Computed values

Task: estimate the HSE06 ΔSCF on r2SCAN+rVV10 geometries result for a surface Hf atom (bonded to 6 O, and to N of the adsorbate; 3.1 Å below the adsorbate-free surface's top heavy atom) beside the adsorbed product of the step O-H* + O-Hf(NMe2)3* → (O)2Hf(NMe2)2* + HNMe2 (earlier: Hf(NMe2)4 binds at O-H and loses NMe2 as HNMe2) on a-HfO₂ (6.7 OH/nm²) (adsorbed at a surface density of 0.84 × 10¹⁴ per cm²) (remark: its lab check passed, but had no case like this; one small patch, and a learned potential made the glass; its calibration, in a metal, may not carry over; the product may have lower forms; less sure for a transition metal in a compound).
Answer: core-level Hf 4f7/2 binding energy (from the vacuum level of the adsorbate-free surface, calibrated to one measured line) 20.65 eV